First-principles data

With PBE, we obtain for a nanosheet of ordered MoSe<sub>1.5</sub>S<sub>0.5</sub> (remark: doubtful: it includes the strain energy of another functional's geometry) a heat of formation of -0.7 eV per atom.